According to RPBE + dilute-defect thermodynamics, Re2Al intermetallic [I4/mmm] (0.2 at.% excess Re) (remark: the same calculation in r2SCAN missed its lab check on diffusion in compounds) has an effective activation energy for diffusion along c via the Re antisite-vacancy pair at 300 °C (formation + migration) of 5.86 eV.